Calculated properties

Calculations on pyroxene-type BiGaO3 with the RPA on two polymorphs yield a RPA correction to the energy relative to the starting structure of 0.0 meV per atom, a RPA relative energy (starting structure as zero) of 0.0 meV per atom and a RPA lowering of the energy relative to the starting structure of 0.0 meV per atom. Calculations on orthorhombic Fe3Al2B2 (#65) with r2SCAN yield a bulk modulus K of 174 GPa. With r2SCAN, we obtain for orthorhombic SrZn3O4 (#31) a volumetric mass density of 5.30 g cm⁻³ and a cohesive energy (E_coh) of 4.13 eV atom⁻¹. Calculations on hexagonal Zr6FeAl2 (#189) with r2SCAN yield an enthalpy of formation of -0.27 eV atom⁻¹.